First-principles data

InRh<sub>2</sub>Y<sub>2</sub> (space group C2/m), La<sub>Y</sub> center, 1 out of 12 / SevenNet-l3i5 (machine-learned potential) / ΔE<sub>sub</sub> 0.23 eV
θ-tantalum mononitride, Lu<sub>Ta</sub> center, 1 out of 18 / r2SCAN / N(E) within ~0.4 eV of E<sub>F</sub> 0.248 states/eV per atom
YHfGe (space group P4/nmm) / HSE06 / N(E) within ~0.4 eV of E<sub>F</sub> 0.561 states/eV per atom
Ga<sub>4</sub>MoVZr (space group I-4m2) / PET-OMat-S (machine-learned potential) / incompressibility 137 GPa
SnV<sub>2</sub>Ti (space group P4<sub>2</sub>/mmc) / HSE06 / ΔH<sub>f</sub> -0.15 eV per atom
Cl₄Cs₂FZn (space group P4/mmm) / r2SCAN / N(E) within ~0.4 eV of E<sub>F</sub> 1.594 states/eV per atom
HfSSe (space group C2/c), sheet, 1 ML / r2SCAN+D3(BJ) / EA 4.97 eV
MnCaF<sub>6</sub> (space group Fm-3m), (001) slab, 4.0 Å thick film / PBEsol+U (remark: doubtful: it includes the strain energy of another functional's geometry) / γ<sub>surf</sub> 0.42 J/m^2